First-principles data

r²SCAN+U+rVV10 run on Tl2AgCuCl6 (I4/mmm) finished: ρ × λ (worst axis) = 81.7 ×10⁻¹⁶ Ω m²
r²SCAN+rVV10 run on CoAl2Se4 (R-3m) finished: VB1–VB2 splitting in the spin channel of the VBM = 0.33 eV